First-principles data

Calculations on a surface O atom (bonded to 2 Hf, and to Hf of the adsorbate; 0.6 Å below the adsorbate-free surface's top heavy atom; one of 2 alike) beside the adsorbed product of the step O-Hf(C5H5)(NMe2)2* + H2O → O-Hf(C5H5)(NMe2)(OH)* + HNMe2 (earlier: HfCp(NMe2)3 binds at O-H and loses NMe2 as HNMe2) on hydroxylated monoclinic HfO2(001), with 7.6 bridging OH per nm² (coverage 0.95 per nm²) with r2SCAN+rVV10 (remark: the product may have lower forms) yield a shortest bond length O-Hf of 2.08 Å, a longest bond length O-Hf of 2.17 Å and a bond length O-Hf (to the adsorbate) of 2.10 Å.